Simulation summary

Crystal & Symmetry & System & Method & γ_surf [J/m2] \\
\hline
Ba3CaBi2O9 & P-3m1, no. 164 & (10-10) slab, outermost layer a half-occupied layer of O, subsurface BaBiO, 2 O and BaCaO & DFT (r2SCAN) & 0.9 \\
TbMnSi & P4/nmm, no. 129 & (103) slab, outermost layer Si, subsurface Tb, Mn and Si & DFT (r2SCAN) & 1.6 \\
Sr4OCl6 & P63mc, no. 186 & (10-10) slab, outermost layer Cl, subsurface 2 Cl & r2SCAN+rVV10 & 0.4 \\
BaMnB2O5 & P21/c, no. 14 & (11-1) slab, outermost layer a half-occupied layer of Ba, subsurface O & r2SCAN+U & 0.6 \\
phosphophyllite (Zn2Fe(PO4)2·4H2O) & - & (102) slab, outermost layer O, subsurface H & r2SCAN+U & 0.5 \\
Ba2ZnO3 & C2/c, no. 15 & (001) slab, outermost layer O, subsurface Ba & DFT (r2SCAN) & 0.8 \\
Cr4Al11 & P-1, no. 2 & (100) slab, outermost layer a half-occupied layer of Al, subsurface Al and 2 Al & DFT (r2SCAN) & 1.4 \\
CaNiSi2O6 & C2/c & (110) surface, ending in O over Ni & r2SCAN+U & 1.1 \\
Zr3Pd4 & R-3, no. 148 & (14-50) slab, outermost layer Pd, subsurface Zr & DFT (r2SCAN) & 1.6 \\
ScCrF6 & Fm-3m, no. 225 & (100) slab, outermost layer F, subsurface ScCrF4 & r2SCAN+U & 0.8 \\
Na(H3PO4)(H2PO4) & P21/c & (10-2) surface, ending in H over H and O & DFT (r2SCAN) & 0.2 \\
NaSm3SiS7 & P63, no. 173 & (10-10) slab, outermost layer S, subsurface S and Sm & DFT (r2SCAN) & 0.7 \\
nordenskiöldine (CaSn(BO3)2) & - & (10-14) slab, outermost layer O, subsurface O and B & DFT (r2SCAN) & 0.9 \\
CuPtF6 & P-1, no. 2 & (01-1) slab, outermost layer a half-occupied layer of F, subsurface a half-occupied layer of F and 2 F & DFT (r2SCAN) & 0.3 \\
Na4UO5 & I4/m, no. 87 & (100) slab, outermost layer Na, subsurface O and Na & DFT (r2SCAN) & 0.8 \\
Ca2FeO3Cl & P4/nmm, no. 129 & (101) slab, outermost layer O, subsurface Fe & r2SCAN+U & 0.8 \\
BaTi2O5 & C2/m, no. 12 & (001) slab, outermost layer a half-occupied layer of Ba, subsurface O & DFT (r2SCAN) & 0.8 \\
Sc3Se & Cmcm & (001) surface, ending in half a plane of ScSe over Sc & DFT (r2SCAN) & 1.2 \\
Y4Ag2GaAl & R-3m, no. 166 & (11-20) slab, outermost layer Y4Ag2GaAl, subsurface Y4Ag2GaAl & DFT (r2SCAN) & 1.1 \\
PrSbTe & P4/nmm, no. 129 & (100) slab, outermost layer a half-occupied layer of PrSbTe, subsurface PrSbTe & r2SCAN+rVV10 & 1.0 \\
Ca5Pt2 & C2/c, no. 15 & (100) slab, outermost layer Ca, subsurface Pt & DFT (r2SCAN) & 0.6 \\
Fe(TeO3)F & P21/c, no. 14 & (001) slab, outermost layer O, subsurface Te & r2SCAN+U & 0.6 \\
LiNbO3-type ZnSnO3 & R3c, no. 161 & (11-20) slab, outermost layer O, subsurface O and O & DFT (r2SCAN) & 1.6 \\
SrCa2Zn4 & Immm, no. 71 & (011) slab, outermost layer a half-occupied layer of Sr, subsurface Zn & DFT (r2SCAN) & 0.8 \\
Ni7PtSi8 & P-1, no. 2 & (001) slab, outermost layer Ni4Si4, subsurface Ni3PtSi4 & DFT (r2SCAN) & 2.0 \\
Ca4Nb2O9 & P21/c & (10-3) surface, ending in O over CaNb2O4 & DFT (r2SCAN) & 1.0 \\
ZrV2Ga4 & I4/mmm, no. 139 & (100) slab, outermost layer 2 Ga, subsurface ZrV2 & DFT (r2SCAN) & 1.9 \\
Heusler Ni2TaGa & - & (111) slab, outermost layer a half-occupied layer of Ga, subsurface Ni & DFT (r2SCAN) & 2.1 \\
FeSn(PO4)2 & P21/m, no. 11 & (10-1) slab, outermost layer 2 O, subsurface SnO & r2SCAN+U & 0.7 \\
CsCeF5 & P21/c & (010) surface, ending in 2 Cs over 4 F & DFT (r2SCAN) & 0.3 \\
Sr3CaCu4O8 & Pmmm, no. 47 & (111) slab, outermost layer a half-occupied layer of SrO, subsurface CuO, SrO, CuO and CaO & DFT (r2SCAN) & 1.1 \\
CaLa2Se3 & P-3m1, no. 164 & (0001) slab, outermost layer a half-occupied layer of Ca, subsurface Se & r2SCAN+rVV10 & 1.1 \\